Computed values

According to r2SCAN, a neutral O vacancy in ZrAs2O7 (space group P21) (O-rich) has an E_form of 2.41 eV.